DFT results

| formula | symmetry | case | theory | result | experiment |
|---|---|---|---|---|---|
| LiNbO3-type MgTiO3 | - | - | DD-r2SCANH | calculated band gap 5.84 eV | MgTiO3 (R-3): band gap = 3.7 eV (298 K) |
| GdAu | Pm-3m | (111) surface | DFT (r2SCAN) | work function 2.98 eV | - |